* initially bare Ge(100), with buckled dimers (p(2×2)), after adsorbing 6.3 HCl per nm², 1.28 nm² cell: r²SCAN+rVV10 (remark: a rebuilt layer, which a real surface needn't reach) mean Bader charge (added Cl bonded to 1 Ge) -0.54 e, mean Cl-Ge bond length (added Cl bonded to 1 Ge) 2.169 Å
* HBr-adsorbed α-quartz SiO$_2$(0001) (3.5 molecules/nm², initially bare with Si–O–Si termination), 1.44 nm² supercell: r²SCAN+rVV10 (remark: a rebuilt layer, which a real surface needn't reach) mean Bader charge (added Br bonded to 1 Si) -0.73 e, mean Br-Si bond length (added Br bonded to 1 Si) 2.206 Å
* OH-covered amorphous HfO$_2$ (6.7 nm⁻²) at a HF coverage of 3.3 nm⁻², 1.20 nm² supercell: r²SCAN+rVV10 (remark: a rebuilt layer, which a real surface needn't reach; one patch of a glass that a learned potential made) mean Bader charge (added F bonded to 1 Hf) -0.77 e, mean F-Hf bond length (added F bonded to 1 Hf) 1.997 Å
* HBr-covered InP(110) (4.1 HBr/nm², initially bare), 1.47 nm² supercell: r²SCAN+rVV10 mean Bader charge (added Br bonded to 1 In) -0.54 e, mean Br-In bond length (added Br bonded to 1 In) 2.503 Å
* initially bare Si0.5Ge0.5(100), with buckled dimers (p(2×2)), after adsorbing 1.6 HCl per nm², 1.23 nm² cell: r²SCAN+rVV10 (remark: one random arrangement of the alloy) mean Bader charge (added Cl bonded to 1 Si) -0.79 e, mean Cl-Si bond length (added Cl bonded to 1 Si) 2.085 Å
* Si(110), with one H on each top Si atom, after replacing 2.4 H per nm² by Br, 1.25 nm² cell: r²SCAN+rVV10 mean Bader charge (added Br bonded to 1 Si) -0.69 e, mean Br-Si bond length (added Br bonded to 1 Si) 2.256 Å
* hydroxylated α-Al$_2$O$_3$(0001) (15.3 μ-OH nm⁻²) after adsorbing 4.4 HCl nm⁻², 1.37 nm² supercell: r²SCAN+rVV10 mean Bader charge (added Cl bonded to 1 H) -0.51 e, mean Cl-H bond length (added Cl bonded to 1 H) 1.415 Å
* initially bare AlN(10$\bar{1}$0), after replacing 2.2 N per nm² by 3 Br each, 0.93 nm² supercell: r²SCAN+rVV10 mean Bader charge (added Br bonded to 2 Al) -0.82 e, mean Br-Al bond length (added Br bonded to 2 Al) 2.496 Å
* Br-covered RuAl(110) at a coverage of 1.0 Br atoms/nm², starting from the clean surface, 1.00 nm² supercell: r²SCAN+rVV10 (remark: r2SCAN+rVV10's magnetism here may be an artefact) mean Bader charge (added Br bonded to 2 Ru) -0.46 e, mean Br-Ru bond length (added Br bonded to 2 Ru) 2.565 Å
* TiO$_2$(110) (rutile, initially clean) following 1:2 O-to-Cl exchange of 1.7 O/nm², 1.15 nm² supercell: r²SCAN+rVV10 (remark: a rebuilt layer, which a real surface needn't reach; sensitive to the slab's thickness) mean Bader charge (added Cl bonded to 1 Ti) -0.50 e, mean Cl-Ti bond length (added Cl bonded to 1 Ti) 2.204 Å
* originally adsorbate-free amorphous InGaZnO$_4$ following an uptake of 1.7 HF per nm², 1.16 nm² supercell: r²SCAN+rVV10 (remark: a rebuilt layer, which a real surface needn't reach; one patch of a glass that a learned potential made) mean Bader charge (added H bonded to 1 O) 0.60 e, mean H-O bond length (added H bonded to 1 O) 0.964 Å
* hydroxylated bixbyite Y2O3(111), with 3.1 bridging OH per nm², after replacing 2.1 OH per nm² by Cl, 1.94 nm² cell: r²SCAN+rVV10 mean Bader charge (added Cl bonded to 3 Y) -0.81 e, mean Cl-Y bond length (added Cl bonded to 3 Y) 2.894 Å
* initially bare Mo(110), after adsorbing 4.8 H per nm², 0.84 nm² cell: r²SCAN+rVV10 mean Bader charge (added H bonded to 3 Mo) -0.50 e, mean H-Mo bond length (added H bonded to 3 Mo) 1.990 Å
* initially bare wurtzite ZnO(10$\bar{1}$0) after substituting 2 F for each of 6.0 O per nm², 1.34 nm² supercell: r²SCAN+rVV10 mean Bader charge (added F bonded to 2 Zn) -0.75 e, mean F-Zn bond length (added F bonded to 2 Zn) 1.913 Å
* hydroxylated MgO(111) (13.1 bridging OH/nm²) after OH → Cl exchange at 3.3 sites per nm², 0.92 nm² supercell: r²SCAN+rVV10 mean Bader charge (added Cl bonded to 3 Mg) -0.88 e, mean Cl-Mg bond length (added Cl bonded to 3 Mg) 2.524 Å
* restructured hexagonal La$_2$O$_3$(0001) surface, hydroxylated with OH groups, onto which 0.8 HF per nm² have been adsorbed, 1.20 nm² supercell: r²SCAN+rVV10 (remark: a rebuilt layer, which a real surface needn't reach) mean Bader charge (added H bonded to 1 O) 0.53 e, mean H-O bond length (added H bonded to 1 O) 0.962 Å
* initially uncovered monoclinic-phase ZrO$_2$ ($\bar{1}$11) facet following adsorption of 3.0 HF per square nanometre, 1.33 nm² supercell: r²SCAN+rVV10 (remark: a rebuilt layer, which a real surface needn't reach) mean Bader charge (added F bonded to 1 Zr) -0.78 e, mean F-Zr bond length (added F bonded to 1 Zr) 2.047 Å
* F-covered diamond(100) at 2.0 F atoms/nm², starting from the clean (2×1) symmetric-dimer surface, 1.01 nm² supercell: r²SCAN+rVV10 (remark: r2SCAN+rVV10's magnetism here may be an artefact) mean Bader charge (added F bonded to 1 C) -0.67 e, mean F-C bond length (added F bonded to 1 C) 1.364 Å
* initially bare Cu(111), after adsorbing 1.5 O per nm², 0.66 nm² cell: r²SCAN+rVV10 mean Bader charge (added O bonded to 3 Cu, in an fcc hollow) -1.01 e, mean O-Cu bond length (added O bonded to 3 Cu, in an fcc hollow) 1.869 Å
* bare Al(100) following fluorine adsorption, 3.1 × 10¹⁴ cm⁻² F added, 1.27 nm² supercell: r²SCAN+rVV10 (remark: a rebuilt layer, which a real surface needn't reach) mean Bader charge (added F bonded to 2 Al, with at least one of those over 0.6 Å above it) -0.97 e, mean F-Al bond length (added F bonded to 2 Al, with at least one of those over 0.6 Å above it) 1.861 Å
* bare W(110) following oxygen adsorption, 1.2 × 10¹⁴ cm⁻² O added, 0.85 nm² supercell: r²SCAN+rVV10 mean Bader charge (added O bonded to 3 W) -1.17 e, mean O-W bond length (added O bonded to 3 W) 2.050 Å
* cubic-phase TaN (100) surface, bare before adsorption, with 7.8 × 10¹⁴ Cl atoms/cm² adsorbed, 0.77 nm² supercell: r²SCAN+rVV10 (remark: r2SCAN+rVV10's magnetism here may be an artefact; the starting surface has a lower form) mean Bader charge (added Cl bonded to 1 Ta) -0.54 e, mean Cl-Ta bond length (added Cl bonded to 1 Ta) 2.314 Å